{"compound": "F7RbTl2", "space_group": "Cmmm", "method": "N12", "remark": "doubtful", "hole mass (harmonic mean over directions) [m_e]": 3.976}
{"compound": "Al2Mg2Zn3", "space_group": "C2/m", "system": "(110) face, 11.1 Å thin film", "method": "HSE12", "density of states within about 0.2 eV of the Fermi level [states/eV per atom]": 0.282}
{"compound": "Ge2LaMgPd2", "system": "(10-10) slab, ≈8-Å-thick layer with the outermost Pd substituted by Ni, indices in the ordered crystal's lattice basis", "method": "GGA-PBEsol", "theoretical band gap [eV]": 0.00}
{"compound": "Li6S2Se", "space_group": "C2/m", "system": "substitutional P impurity at the S site, 1/8 substitution", "method": "GGA-PBEsol", "theoretical widest gap near the Fermi level [eV]": 2.368, "theoretical gap between filled and empty levels [eV]": 0.000}
{"compound": "F6KP", "space_group": "R-3", "system": "(11-20) face, 3.7 Å thin film", "method": "vdW-DF-cx", "electron affinity [eV]": 1.02}
{"compound": "AlCoMn2", "space_group": "P4mm", "system": "(110) face, 4.0 Å thin film", "method": "HSE", "work function [eV]": 4.36}
{"compound": "NbSe6Zr2", "system": "substitutional Te impurity at the Se site (next to 1 Nb and 2 Zr) in a sheet, 1/18 substitution", "method": "r2SCAN+D3(BJ)-ATM", "density of states within about 0.4 eV of the Fermi level [states/eV per atom]": 0.426}
{"compound": "Al2Au8Zn", "space_group": "P-1", "method": "GGA-PBEsol", "volume [Å³/atom]": 16.7}
{"compound": "GaIn4PSb4", "space_group": "Cm", "method": "BEEF-vdW", "remark": "doubtful: it includes the strain energy of another functional's geometry", "formation energy [eV/atom]": -0.11}
{"compound": "Pd2Te", "system": "(001) film, about 12 Å thick, with Ni for the outermost Pd", "method": "SCAN+rVV10", "work function [eV]": 4.41}
{"compound": "Si3Ti2V", "space_group": "Amm2", "system": "(010) face, 9.3 Å thin film", "method": "HISS", "theoretical band gap [eV]": 0.00}
{"compound": "Hf6NO", "space_group": "P-31c", "method": "GGA-PBEsol", "bulk modulus [GPa]": 160}
{"compound": "MgSe3TeZn3", "space_group": "P3m1", "system": "(11-20) face, 8.2 Å thin film", "method": "HISS", "theoretical smallest direct gap [eV]": 3.179}
{"compound": "AgCo7", "space_group": "P1", "system": "substitutional Cd impurity at the Ag site, 1/4 substitution", "method": "GGA-PBEsol", "density of states within about 0.4 eV of the Fermi level [states/eV per atom]": 1.007, "spin polarisation near the Fermi level [%]": -59.28, "net spin moment of the cell [μB]": 44.26, "largest spin moment on one atom [μB]": 1.658}
{"compound": "MoNiB2", "space_group": "Pnma", "system": "(001) surface, 4.5 Å film", "method": "MACE-MPA-0 (machine-learned potential)", "surface energy [J/m2]": 2.39}
{"compound": "Ba2Au2SnAs", "space_group": "P-6m2", "system": "neutral Au vacancy (next to 3 As), 24-atom cell", "method": "GGA-PBEsol", "density of states within about 0.4 eV of the Fermi level [states/eV per atom]": 0.564}
{"compound": "AlRbS2", "space_group": "Ama2", "system": "(110) face, 10.5 Å thin film", "method": "r²SCAN", "ionization potential [eV]": 5.62}
{"compound": "AuBr3Rb4", "space_group": "Cmmm", "system": "neutral Rb vacancy defect (next to 1 Au and 5 Br), periodic cell with 32 atoms", "method": "AM05", "net spin moment of the cell [μB]": 0.994, "largest spin moment on one atom [μB]": 0.338}
{"compound": "Cs2Pd3S4", "space_group": "Fmmm", "method": "GGA-PBEsol", "formation energy [eV/atom]": -0.82}
{"compound": "MgZrSb", "space_group": "I4/mmm", "method": "GGA-PBEsol", "formation energy [eV/atom]": -0.54}
{"compound": "HfZr2S3Te3", "space_group": "P1", "method": "rVV10", "formation energy [eV/atom]": -1.25}
{"compound": "MoCoP", "space_group": "Pnma", "system": "(100) surface, 5.7 Å film", "method": "HSE", "density of states within about 0.2 eV of the Fermi level [states/eV per atom]": 0.494}
{"compound": "Ti5Co3", "space_group": "P4/mmm", "system": "Ni substituting for Co (13-fold site), 1 in 12", "method": "r2SCAN+rVV10", "remark": "doubtful: it includes the strain energy of another functional's geometry", "substitution energy [eV]": 0.16}
{"compound": "Al3Au8", "space_group": "R-3c", "method": "optB86b-vdW", "remark": "doubtful: it includes the strain energy of another functional's geometry", "formation energy [eV/atom]": -0.29}
{"compound": "Cu2SSeSr2Te4Y2", "space_group": "Amm2", "method": "GGA-PBEsol", "formation energy [eV/atom]": -1.36}
{"compound": "Ti5Te8", "space_group": "C2/m", "system": "neutral Ti vacancy (7-fold site), 26-atom cell", "method": "HSE", "density of states within about 0.4 eV of the Fermi level [states/eV per atom]": 0.379}
{"compound": "CuGeTa", "space_group": "Pnma", "system": "(001) face, 3.7 Å thin film", "method": "GGA-PBEsol", "density of states within about 0.2 eV of the Fermi level [states/eV per atom]": 0.694}
{"compound": "HfN4Se2Ti3", "space_group": "Cm", "method": "r²SCAN", "volume [Å³/atom]": 13.4}
{"compound": "Heusler Co2MnSi", "system": "substitutional Rh impurity at the Mn site, 1/8 substitution", "method": "GGA-PBEsol", "substitution energy [eV]": 1.21}
{"compound": "ordered CdS0.25Se0.75", "space_group": "C2/m", "system": "neutral S vacancy defect, 32-site supercell, all Δμ = 0 relative to the elemental phases", "method": "r2SCAN+D3(BJ)-ATM", "remark": "doubtful: it includes the strain energy of another functional's geometry", "formation energy [eV]": 2.65}
{"compound": "AsPd2Te", "space_group": "P-6m2", "system": "(11-20) face, 4.0 Å thin film", "method": "WC", "work function [eV]": 4.61}
{"compound": "SrCaW2O8", "space_group": "P2", "method": "PET-OMat-S+D3(BJ) (machine-learned potential)", "bulk modulus [GPa]": 85}